First-principles data

formula	functional	remark	result
Hf$_{3}$Si$_{2}$–Si(001) interface, with segregated Pt	r²SCAN with HSE06 band edges	this method failed its lab check	electron barrier 0.48 eV; hole barrier 0.64 eV
NbB on Ga2AsSb(110)	r²SCAN with HSE06 band edges	this method failed its lab check	electron barrier 0.06 eV; hole barrier 0.36 eV
LaSn$_{3}$–AlAs(110) interface	r²SCAN with HSE06 band edges	this method failed its lab check	electron barrier 0.96 eV; hole barrier 1.03 eV
film of RuAl(110) on AlN(10−10)	r²SCAN+rVV10 with HSE06 band edges	-	electron barrier 3.03 eV
NbB$_{2}$–O-terminated diamond(110) interface	r²SCAN with HSE06 band edges	this method failed its lab check	electron barrier 3.39 eV; hole barrier 1.91 eV
Bi$_{2}$Al$_{4}$O$_{9}$(010) [Pbam] contacted by NdHg(100) [Pm-3m]	r²SCAN+rVV10 with HSE06 band edges	this method failed a lab check: a barrier's change between two metals on one substrate; 4f levels left out	electron barrier 0.04 eV; hole barrier 3.82 eV
ZnS(10-10) [P6$_{3}$mc] [4H polytype] contacted by La(111) [Fm-3m]	r²SCAN+rVV10 with HSE06 band edges	this method failed a lab check: a barrier's change between two metals on one substrate	electron barrier 0.72 eV; hole barrier 2.72 eV
film of Bi(0001) on MgWO$_{4}$(−111)	r²SCAN+rVV10 with HSE06 band edges	-	electron barrier 0.44 eV
ZrO$_{2}$(11-1) [P2$_{1}$/c] contacted by V$_{3}$B$_{4}$(112) [Immm]	r²SCAN+rVV10 with HSE06 band edges	this method failed a lab check: a barrier's change between two metals on one substrate	electron barrier 1.39 eV; hole barrier 3.81 eV
MgPd–c-BN(001) interface	r²SCAN with HSE06 band edges	this method failed its lab check	electron barrier 3.18 eV; hole barrier 2.61 eV
MoSi$_{2}$–Si(111) interface, with segregated Cl	r²SCAN with HSE06 band edges	this method failed its lab check	electron barrier 0.37 eV; hole barrier 0.75 eV
amorphous Si0.7Y0.3O1.35N0.34 on GaN	r²SCAN with hybrid band edges	a learned potential made the glass; this method failed a lab check: barrier for electrons	electron barrier 2.596 eV